DFT results

When RhPS (#198) is calculated with the RPA on a reaction (on r2SCAN's orbitals), the RPA-calculated energy change on liberating solid sulfur is 1.07 eV per S atom. When Ag$_2$TeS$_3$ (#9) is calculated with the RPA on a reaction (on r2SCAN's orbitals), the RPA-calculated energy change on liberating solid sulfur is 0.08 eV per S atom. We ran the RPA on a reaction (on r2SCAN's orbitals) on InSiS$_3$ (#162) and found that its RPA-calculated energy change on liberating solid sulfur is 1.13 eV per S atom. We ran the RPA on a reaction (on r2SCAN's orbitals) on CuAu-type copper indium sulfide and found that its RPA-calculated energy change on liberating solid sulfur is 1.22 eV per S atom. When KLiS (#129) is calculated with the RPA on a reaction (on r2SCAN's orbitals), the RPA-calculated energy change on liberating solid sulfur is 4.08 eV per S atom. We ran the RPA on a reaction (on r2SCAN's orbitals) on RbCu$_2$VS$_4$ (#40) and found that its RPA-calculated energy change on liberating solid sulfur is 1.03 eV per S atom. We ran the RPA on a reaction (on r2SCAN's orbitals) on silver aluminium sulfide (AgAlS$_2$) (#156) and found that its RPA-calculated energy change on liberating solid sulfur is 0.54 eV per S atom. We ran the RPA on a reaction (on r2SCAN's orbitals) on OsPS (#14) and found that its RPA-calculated energy change on liberating solid sulfur is 0.71 eV per S atom. When NaAgS$_5$ (#13) is calculated with the RPA on a reaction (on r2SCAN's orbitals), the RPA-calculated energy change on liberating solid sulfur is -0.11 eV per S atom.